We ran r2SCAN+U on Na₃CrF₆ in P3̄1c (remark: the magnetic order is undecided) and found that its highest magnetic moment on any atom is 2.41 μ_B, its spontaneous magnetization is 0.26 T and its ferromagnetic stabilization energy relative to the lowest competing magnetic order is 0.0 meV per magnetic atom.
When AlTaO₄ in P2/c is calculated with r2SCAN, the calculated minimum direct band gap is 4.46 eV.
When Re2Se3S in P-1 is calculated with DD-r2SCANH with spin-orbit coupling, the calculated band gap is 1.5 eV.
We ran r2SCAN on CuCdPS₄ in Pna2₁ and found that its magnetization M is 0.0 Bohr magnetons per atom.
When Rb₃LiBe₂F₈ in P3̄m1 (gap: HSE06) is calculated with the Bethe-Salpeter equation (on r2SCAN's bands), the BSE binding energy of the lowest singlet exciton is 1.966 eV, the energy of the first bright exciton relative to the lowest singlet exciton is 0.000 meV, the total oscillator strength of the lowest bright exciton is 1.34 per nm³, the oscillator strength of the first bright exciton along its strongest polarization direction is 2.0 per nm³ and the energy of the lowest singlet exciton relative to the lowest triplet is 228.7 meV.
When Li₃Lu₃Te₂O₁₂ in P1 is calculated with r2SCAN with spin-orbit coupling, the Eg (r2SCAN+SOC) is 4.37 eV.
We ran r2SCAN on MgNiRh2B in P4/mmm and found that its magnetization M is 0.2 Bohr magnetons per atom.
When inverse spinel Mn₂FeO₄ in Imma is calculated with r2SCAN+U, the density ρ is 4.88 g/cm3 and the energy relative to competing phases is 17 meV/atom.
We ran r2SCAN+U on CsAgNiF₆ in Imma and found that its magnetization M is 0.0 Bohr magnetons per atom.
When K₂ICl₂ in I4/m is calculated with HSE06, the calculated band gap is 1.2 eV.
We ran r2SCAN on Fr₅Pb₂F₉ in R32 and found that its average volume per atom is 27 Å³ per atom.
When RbBrCl₂ in Pa3̄ is calculated with r2SCAN, the calculated band gap is 3.0 eV.
We ran r2SCAN on Hf₉Os₃AlSi in P6₃/mmc and found that its magnetization M is 0.0 Bohr magnetons per atom.
When LiTl in Pm-3m is calculated with the RPA on formation and cohesion (on PBEsol's orbitals), the ACFDT-RPA formation energy is -0.22 eV/atom and the RPA cohesive energy is 2.02 eV/atom. Measurements on it find a formation enthalpy of -53.6 kJ/mol (B2).
When wolframite-type MgWO₄ in P2/c is calculated with r2SCAN, the E_f is -2.7 eV/atom. Experiment gives it a formation enthalpy of -345.2 kcal/mol, or -2.495 eV/atom (298 K).
We ran r2SCAN on MgSnN₂ in R3̄m and found that its average volume per atom is 11 Å³ per atom.